Calculated properties

[rev-vdW-DF2] the reaction SiH2I2* → SiH2I* + I* on Si-terminated IrSi(011) (axes b < a < c) precovered with 8.3 I per nm², 1.57 nm² cell (remark: not checked against measurements; the layer rearranges into a higher form than its reference, and a lower one may exist; an adsorbed state may be short-lived): reaction energy E_rxn, non-interacting separate adsorbates = 0.99 eV
[PBEsol] a 5-atom Nb cluster on bare GaAs(110), unreacted with the surface (remark: the same calculation in r2SCAN+rVV10 missed its lab check; an atom lies within the surface; rests on an intact structure that is metastable against reacting with the surface; the flat form isn't level): ΔE(upright or heaped − flat-lying) = -1.36 eV
[PBEsol] a-InGaZnO4 (6.9 OH/nm²), band of the O-H stretch of hydrogen-bonded OH bonded to two Zn (mixed with the O-H stretch of hydrogen-bonded OH bonded to In and Zn; one mode per cell) at the reacting site before the step O-H* + O-SiH2(NEt2)* → (O)2SiH2* + HNEt2 (earlier: SiH2(NEt2)2 binds at O-H and loses NEt2 as HNEt2), 1.2 nm² cell (remark: one small patch, and a learned potential made the glass): mean length of the bonds involved in the stretch = 0.989 Å
[HSE06 on r²SCAN geometries] InAs in F-43m, No. 216, in compression along [111], other stresses relaxed (remark: past the first instability in r2SCAN; on a coarse k-mesh that may miss the band edges): E_g at the highest stress reached with r2SCAN = 0.00 eV